Q: What does PBEsol give for A15 SnTa₃?
A: The ΔHf is -0.08 eV/atom.

Q: What does rVV10 give for monoclinic CH₇P₇O₄ (space group Pc) (ε_biax = +1% in the (100) plane)?
A: The total energy per atom referenced to zero strain is 0.237 meV/atom and the average in-plane stress (σxx + σyy)/2 (tensile > 0) is 0.252 GPa.

Q: What does r2SCAN+D3(BJ)-ATM+SOC give for tetragonal BLiSe₂ (space group I4̄2d)?
A: The ΔHf is -0.67 eV/atom.

Q: What does MVS give for monoclinic Ag₃AuBa₃In₂ (space group Cm) (ε_biax = +1% in the (100) plane)?
A: The density of states N(E) averaged over approximately EF ± 0.2 eV is 0.644 states/eV per atom.

Task: estimate the LDA result for trigonal Mo₃S₄Se₂ (space group P3m1) (remark: doubtful: it includes the strain energy of another functional's geometry).
Answer: ΔHf -0.95 eV/atom

Task: estimate the r2SCAN result for MgGeSe2 (space group P4/mmm).
Answer: mass density 4.962 g/cm^3, average nearest-neighbor distance 2.764 Å, a 3.928 Å, unit-cell edge length c 5.529 Å and avg. NN distance at the Se site (6 neighbors) 2.773 Å

Q: What does vdW-DF-C09 give for rhombohedral BiPTeZn (space group R3̄m) (remark: doubtful)?
A: The electron effective mass is 0.24 m₀.

Q: What does PBEsol give for CoMn3 (space group P4/nmm) (remark: doubtful)?
A: The ΔHf is 0.01 eV/atom.